Simulation summary

* RhPd8As (Cmcm): PBE formation enthalpy -0.14 eV/atom
* Au2BaGe2 (I4/mmm, No. 139): PBE net spin moment 0.00 μ_B/atom
* EuP2N4 (Ama2): PBE volume per atom 12.3 Å^3/atom
* Rb2MoCl6 (Fm-3m): PBE highest magnetic moment on any atom 1.34 Bohr magnetons, magnetization 0.09 T, absolute spin polarisation at the Fermi level 100 %, lowest energy among non-FM spin configurations, referenced to FM 27 meV per magnetic atom
* As4S3SeTe (P21, No. 4): r²SCAN+D4 formation enthalpy -0.10 eV/atom
* BeCa2N4W (C2, No. 5): HSE06 calculated minimum direct band gap 4.07 eV
* Sr3Fe2O5Cl2 (I4/mmm): r²SCAN+rVV10 calculated density 4.77 g/cm3, E_hull (compound itself excluded from the hull) -25 meV atom⁻¹, E_coh per atom 5.32 eV/atom
* Te3Zr5 (P63/mcm, No. 193): r2SCAN calculated density 7.73 g/cm3, E_hull (compound itself excluded from the hull) 168 meV atom⁻¹, E_coh per atom 5.06 eV/atom, D(EF) 0.50 per eV per atom